Calculated properties

According to PBEsol, Sn2GeSiO8 in P2/m has a mean electron effective mass of 0.23 electron masses.